Calculated properties

Formula & Space group & Case & Theory & Remark & net spin moment [μB/atom] \\
\hline
RbCrF$_{6}$ & R$\bar{3}$, rhombohedral & under biaxial strain of -3.6% in the (0001) plane, other dimensions fixed & HSEsol & - & 0.1 \\
Ba$_{2}$V$_{3}$O$_{9}$ & P2$_{1}$, monoclinic & under biaxial strain of +1% in the (001) plane, other dimensions fixed & r²SCAN & - & 0.1 \\
Ca$_{4}$ZnCuO$_{6}$ & C2/m, monoclinic & - & PBEsol+SOC & - & 0.1 \\
ordered Fe$_{2}$Sb$_{0.75}$As$_{0.25}$ & I4mm, tetragonal & - & HSE & - & 2.0 \\
MnFe$_{2}$Al$_{3}$ & P4/mmm, tetragonal & pressure: 12 GPa & HSE & doubtful: the run may have ended in a false, metastable or unconverged electronic or spin state & 0.6 \\
CuSiO$_{3}$ & Pmma, orthorhombic & - & PBEsol+D3(BJ) & not the ground state & 0.2 \\
Mn2PtGe & P4/mmm & -2.4% uniaxial strain along [100] & SCAN & - & 2.0 \\
Fe$_{4}$CoNiB$_{4}$ & C2/m, monoclinic & - & HSE & - & 1.4 \\
VRuAgZn & F$\bar{4}$3m, cubic & - & HSEsol & - & 0.5 \\
V$_{3}$Cr & Fm$\bar{3}$m, cubic & at the lattice parameters of V$_{3}$Mo & r2SCAN+SOC & doubtful: the run may have ended in a false, metastable or unconverged electronic or spin state & 0.4 \\
Fe$_{7}$Co & R$\bar{3}$m, rhombohedral & - & AM05 & - & 2.4 \\
MgPt$_{2}$Co & C2/m, monoclinic & - & SOGGA & - & 0.5 \\
Cu2MoBr6 & R-3 & -2.4% biaxial strain in the (0001) plane & rVV10 & - & 0.2 \\
CoTiNi$_{2}$N & P4/mmm, tetragonal & - & AM05 & - & 0.0 \\
CsKBaMnBr$_{6}$ & P3m1, trigonal & - & rSCAN & - & 0.5 \\
CoC2N2S2 & C2/m & - & DFT-LDA & - & 0.1 \\